First-principles data

When a film of AlV on ZrO$_2$ is calculated with DFT (r2SCAN) (remark: a learned potential made the glass; this method failed a lab check: effective work function on HfO₂), the EWF is 3.827 eV.

When a film of largely disordered Zr$_3$Rh on Al$_2$O$_3$, with 4.5 O/nm² at the interface is calculated with DFT (r2SCAN) (remark: a learned potential made the glass; this method failed its lab check), the EWF is 3.402 eV.

When a film of crystalline W$_3$Ir on HfSiO$_4$, with 4.5 O/nm² at the interface is calculated with DFT (r2SCAN) (remark: a learned potential made the glass; this method failed its lab check), the EWF is 4.878 eV.

We ran DFT (r2SCAN) on crystalline Rh3Ti on amorphous Al2O3 with 4.5 O/nm² between them (remark: a learned potential made the glass; this method failed its lab check) and found that its EWF is 5.276 eV.